DFT results

When NdNiC (space group P42/mmc) is calculated with r2SCAN, the G-modulus is 53 GPa and the Young's modulus of elasticity is 141 GPa.
We ran r2SCAN on monoclinic cadmium phosphide CdP$_{4}$ (space group P2$_{1}$/c, monoclinic) and found that its G-modulus is 32 GPa and its Young's modulus of elasticity is 83 GPa.
We ran r2SCAN+rVV10 on orthorhombic YVO$_{3}$ and found that its G-modulus is 93 GPa and its Young's modulus of elasticity is 242 GPa.
We ran r2SCAN+U on garnet-type Mn$_{3}$Al$_{2}$Ge$_{3}$O$_{12}$ and found that its G-modulus is 82 GPa and its Young's modulus of elasticity is 209 GPa.
We ran r2SCAN on orthorhombic tin iridium oxide SnIrO$_{4}$ (space group Cmmm, orthorhombic) and found that its G-modulus is 91 GPa and its Young's modulus of elasticity is 241 GPa.
When tetragonal LuBi$_{2}$O$_{4}$Br (space group P4/mmm, tetragonal) is calculated with r2SCAN, the G-modulus is 43 GPa and the Young's modulus of elasticity is 110 GPa.
We ran r2SCAN on antiperovskite Ti$_{3}$TlC and found that its G-modulus is 81 GPa and its Young's modulus of elasticity is 208 GPa.
When triclinic yttrium zirconium oxide Y$_{4}$Zr$_{3}$O$_{12}$ (space group P$\bar{1}$, triclinic) is calculated with r2SCAN, the G-modulus is 81 GPa and the Young's modulus of elasticity is 210 GPa.
When trigonal Ba$_{3}$Ga$_{3}$NbSi$_{2}$O$_{14}$ (space group P321, trigonal) is calculated with r2SCAN, the G-modulus is 48 GPa and the Young's modulus of elasticity is 124 GPa.
When hexagonal Ni-In-Sn compound Ni$_{3}$InSn$_{2}$ (space group P6/mmm, hexagonal) is calculated with r2SCAN, the G-modulus is 59 GPa and the Young's modulus of elasticity is 153 GPa.
When rhombohedral cesium barium oxide Cs$_{2}$Ba$_{2}$O$_{3}$ (space group R$\bar{3}$m, rhombohedral) is calculated with r2SCAN+rVV10, the G-modulus is 14 GPa and the Young's modulus of elasticity is 36 GPa.
We ran r2SCAN+rVV10 on rhombohedral bismuth indium oxide BiInO$_{2}$ (space group R$\bar{3}$m, rhombohedral) and found that its G-modulus is 41 GPa and its Young's modulus of elasticity is 111 GPa.